Calculated properties

compound	case	theory	remark	log10 of the net rate per site in s⁻¹ at 150 °C, ignoring competing reactions	log10 of the net rate per site in s⁻¹ at 250 °C, ignoring competing reactions	log10 of the net rate per site in s⁻¹ at 350 °C, ignoring competing reactions
amorphous HfO2 with 6.7 OH per nm²	reaction O-H* + Y(MeCp)3 → O-Y(MeCp)2* + MeCpH (Y(MeCp)3 = tris(methylcyclopentadienyl)yttrium) at a full inhibitor layer of (dimethylamino)trimethylsilane (bound by SiMe3(NMe2) + H* → SiC3H9* + C2H7N; 2.5 per nm²), 1.19 nm² cell, gas at 10 Pa	transition-state theory on HSE06-D3(BJ)//r2SCAN+rVV10	not checked against measurements; a surface atom is drawn up, over an unknown barrier; an unconfirmed saddle; one patch of a glass that a learned potential made; with estimated vibrations	-22.7	-19.0	-16.5